At the HSE06 level, CaSn2F6 (space group P-1) shows a high-frequency dielectric constant ε$_{∞}$ of 2.99, a RI of 1.73, a birefringence of 0.076, a reflectivity below the band gap of 0.071 and an electronic contribution to the polarizability of 13.7 Å³ per formula unit.
At the r2SCAN+rVV10 level, K2Li2USe4 (space group C2/m) (at 300 K) shows an ω at 50% κ$_{ph}$ accumulation (100 nm grains) of 54 cm-1 and an ω at 90% κ$_{ph}$ accumulation (100 nm grains) of 126 cm-1.
According to r2SCAN+U+rVV10, vanadium(III) chloride (VCl$_{3}$) (space group P$\bar{1}$, triclinic) (T = 600 K) has an ω at 50% κ$_{ph}$ accumulation (100 nm grains) of 58 cm-1 and an ω at 90% κ$_{ph}$ accumulation (100 nm grains) of 145 cm-1.
At the r2SCAN level, ferroelectric lithium niobate (space group R3c, rhombohedral) (T = 300 K) shows a cutoff frequency for 50% of the phonon heat transport of 90 cm-1 and a cutoff frequency for 90% of the phonon heat transport of 235 cm-1.